bare Cu(111) surface, 2,2,6,6-tetramethyl-3,5-heptanedione (enol) adsorbed, 1.48 nm² cell, gas at 10 Pa
functional: transition-state theory on optB88-vdW//r²SCAN+rVV10
remark: not checked against measurements
log10 of the equilibrium fractional coverage by the intact molecule, ignoring reactions (250 °C): -4.5

bare TiN(100), MoOF4 adsorbed on a full inhibitor layer of aniline (bound by aniline → C6H6N* + ½ H2; 4.5 per nm²), 1.78 nm² cell, gas at 10 Pa
functional: transition-state theory on rev-vdW-DF2//r²SCAN+rVV10
remark: not checked against measurements; the adsorbed precursor is ionized, so this holds only at about one per cell; with estimated vibrations
log10 of the equilibrium fractional coverage by the intact molecule, ignoring reactions (400 °C): -7.5

a-SiO2 with an OH site density of 4.1 sites/nm², 3-hexyne adsorbed, 1.45 nm² cell, gas at 10 Pa
functional: transition-state theory on ωB97M-V//r²SCAN+rVV10
remark: not checked against measurements; one patch of a glass that a learned potential made; the slab has a lower form
log10 of the equilibrium fractional coverage by the intact molecule, ignoring reactions (250 °C): -4.9

bare Ru(0001) surface, bis(cyclopentadienyl)ruthenium adsorbed on a full inhibitor layer of acetylacetone (enol) (bound by Hacac → C5H7O2* + ½ H2; 2.5 per nm²), less one molecule per cell,, 1.57 nm² cell, gas at 10 Pa
functional: transition-state theory on optB88-vdW//r²SCAN+rVV10
remark: not checked against measurements; with estimated vibrations
log10 of the equilibrium fractional coverage by the intact molecule, ignoring reactions (250 °C): -4.8

Si(100) (2×1) reconstructed surface with every dimer atom capped by one H, SiH4 adsorbed, 1.18 nm² cell, gas at 10 Pa
functional: transition-state theory on HSE06-D3(BJ)//r²SCAN+rVV10
remark: not checked against measurements
log10 of the equilibrium fractional coverage by the intact molecule, ignoring reactions (250 °C): -7.5

amorphous HfO2 with 6.7 OH per nm², MoCl5 adsorbed on a full inhibitor layer of acetic acid (bound by AcOH + OH* → C2H3O2* + H2O; 6.7 per nm²), 1.19 nm² cell, gas at 10 Pa
functional: transition-state theory on r²SCAN+rVV10
remark: not checked against measurements; one patch of a glass that a learned potential made; with estimated vibrations
log10 of the equilibrium fractional coverage by the intact molecule, ignoring reactions (400 °C): -5.2

amorphous TiO2 with 4.1 OH per nm², MoCl5 adsorbed on a full inhibitor layer of 3-hexyne (bound by hexyne + H* → C6H11*; 2.7 per nm²), less one molecule per cell,, 1.46 nm² cell, gas at 10 Pa
functional: transition-state theory on optB88-vdW//r²SCAN+rVV10
remark: not checked against measurements; one patch of a glass that a learned potential made; with estimated vibrations
log10 of the equilibrium fractional coverage by the intact molecule, ignoring reactions (400 °C): -2.8

bare Pt(111) surface, MoO2Cl2 adsorbed on a full inhibitor layer of aniline (bound by aniline → aniline*; 1.8 per nm²), less one molecule per cell,, 1.67 nm² cell, gas at 10 Pa
functional: transition-state theory on r²SCAN+rVV10
remark: not checked against measurements; with estimated vibrations
log10 of the equilibrium fractional coverage by the intact molecule, ignoring reactions (400 °C): 0.0

(0001)-oriented 4H-SiC whose topmost Si atoms each carry one OH, MoOCl4 adsorbed, 0.98 nm² cell, gas at 10 Pa
functional: transition-state theory on rev-vdW-DF2//r²SCAN+rVV10
remark: not checked against measurements; an electron probably moves on adsorption; on the hexagonally stacked one of this polytype's two terraces
log10 of the equilibrium fractional coverage by the intact molecule, ignoring reactions (250 °C): -9.0

AlN(0001), with NH2 on three in four of the top Al atoms and NH3 on the rest, (cyclopentadienyl)trimethoxohafnium adsorbed, 1.00 nm² cell, gas at 10 Pa
functional: transition-state theory on optB88-vdW//r²SCAN+rVV10
remark: not checked against measurements; the polar slab has an unscreened field
log10 of the equilibrium fractional coverage by the intact molecule, ignoring reactions (250 °C): -8.5

a-Si3N4 with an areal density of 4.3 per nm² for NH2 and 4.3 per nm² for NH, Mo(C6H6)2 adsorbed on a full inhibitor layer of acetic acid (bound by AcOH + NH2* → C2H3O2* + NH3; 4.3 per nm²), 1.16 nm² cell, gas at 10 Pa
functional: transition-state theory on rev-vdW-DF2//r²SCAN+rVV10
remark: not checked against measurements; a structure isn't fully relaxed; one patch of a glass that a learned potential made; the slab has a lower form; with estimated vibrations
log10 of the equilibrium fractional coverage by the intact molecule, ignoring reactions (250 °C): -7.3

Cu2O(100) with 5.6×10¹⁴ cm⁻² bridging OH (copper native oxide model), MoCl5 adsorbed on a full inhibitor layer of bis(dimethylamino)dimethylsilane (bound by SiMe2(NMe2)2 + H* → SiC4H12N* + C2H7N; 1.4 per nm²), less one molecule per cell,, 1.43 nm² cell, gas at 10 Pa
functional: transition-state theory on optB88-vdW//r²SCAN+rVV10
remark: not checked against measurements; with estimated vibrations
log10 of the equilibrium fractional coverage by the intact molecule, ignoring reactions (400 °C): 0.0

bare W(110) surface, bis(tert-butylimido)bis(dimethylamido)molybdenum adsorbed on a full inhibitor layer of (dimethylamino)trimethylsilane (bound by SiMe3(NMe2) → SiC5H14N* + ½ H2; 2.0 per nm²), 1.48 nm² cell, gas at 10 Pa
functional: transition-state theory on optB88-vdW//r²SCAN+rVV10
remark: not checked against measurements; its electronic state is in doubt; with estimated vibrations
log10 of the equilibrium fractional coverage by the intact molecule, ignoring reactions (250 °C): -7.5

wurtzite CoO(0001) with 5.7 bridging OH per nm² (a model of cobalt's native oxide), MoCl5 adsorbed on a full inhibitor layer of aniline (bound by aniline + OH* → C6H6N* + H2O; 3.6 per nm²), 1.40 nm² cell, gas at 10 Pa
functional: transition-state theory on rev-vdW-DF2//r²SCAN+rVV10
remark: not checked against measurements; it binds more strongly between the inhibitors; the adsorbed precursor is ionized, so this holds only at about one per cell; this method nearly closes the oxide's gap; with estimated vibrations
log10 of the equilibrium fractional coverage by the intact molecule, ignoring reactions (400 °C): -1.8

bare Ir(111) surface, HfCl4 adsorbed, 1.02 nm² cell, gas at 10 Pa
functional: transition-state theory on r²SCAN+rVV10
log10 of the equilibrium fractional coverage by the intact molecule, ignoring reactions (250 °C): 0.0

a-Al2O3 with an OH site density of 7.2 sites/nm², MoO2Cl2 adsorbed on a full inhibitor layer of acetylacetone (enol) (bound by Hacac + OH* → C5H7O2* + H2O; 3.6 per nm²), less one molecule per cell,, 1.11 nm² cell, gas at 10 Pa
functional: transition-state theory on optB88-vdW//r²SCAN+rVV10
remark: not checked against measurements; it binds more strongly between the inhibitors; one patch of a glass that a learned potential made; rates may be too high at low temperature; the slab has a lower form; with estimated vibrations
log10 of the equilibrium fractional coverage by the intact molecule, ignoring reactions (400 °C): -9.8

bare Mo(110) surface, MoO2Cl2 adsorbed on a full inhibitor layer of thiophene (bound by thiophene → C4H4S*; 2.6 per nm²), 1.54 nm² cell, gas at 10 Pa
functional: transition-state theory on optB88-vdW//r²SCAN+rVV10
remark: not checked against measurements; with estimated vibrations
log10 of the equilibrium fractional coverage by the intact molecule, ignoring reactions (400 °C): -0.1

amorphous Ta2O5 with 4.7 OH per nm², MoF6 adsorbed, 1.27 nm² cell, gas at 10 Pa
functional: transition-state theory on r²SCAN+rVV10
remark: not checked against measurements; includes a surface proton's move; one patch of a glass that a learned potential made; the slab has a lower form
log10 of the equilibrium fractional coverage by the intact molecule, ignoring reactions (250 °C): 0.0